Computed values

Task: estimate the rVV10 result for orthorhombic CO₂ [Pbcn] (-2.25% isotropic strain within the (100) plane).
Answer: theoretical direct gap Eg,dir 6.282 eV

Task: estimate the MN12-SX result for TaNbI6Br2 [C2] (+1.5% uniaxial strain along [010], other dimensions held).
Answer: theoretical direct gap Eg,dir 1.237 eV

Q: What does LC-ωPBE give for monoclinic Li₆Pb₄TaNbN₈ [C2] (with the lattice vectors of Li₆Ba₄TaNbN₈)?
A: The theoretical energy gap is 6.23 eV.

Q: What does PET-MAD-S 1.6+D3(BJ) (machine-learned potential) give for rhombohedral KNaBeGeF₆ [R3]?
A: The arithmetic mean of the Voigt and Reuss shear moduli is 8.93 GPa, the Hill-averaged Young's modulus is 23.80 GPa, the second-order elastic constant C11 is 42.78 GPa, the second-order elastic constant C12 is 17.26 GPa, the second-order elastic constant C13 is 19.22 GPa and the second-order elastic constant C33 is 24.30 GPa.

Q: What does MACE-MPA-0 (machine-learned potential) give for tetragonal Rh₆CoCuGa₈ [I4/mmm]?
A: The V/N is 13.7 Å³/atom.

Q: What does r2SCAN give for AgCu4CoSn2 [Pmm2] (+1% biaxial strain in the (010) plane)?
A: The net magnetic moment μ is 0.20 Bohr magnetons per atom.

Task: estimate the PBEsol+SOC result for rhombohedral GdScP₂ [R3̄m].
Answer: net magnetic moment μ 1.73 Bohr magnetons per atom

Q: What does r²SCAN+rVV10 give for trigonal Ge₈SiC₇ [P3m1] (external pressure of 0.5 GPa)?
A: The density of states N(E) averaged over approximately EF ± 0.4 eV is 0.227 states/eV per atom.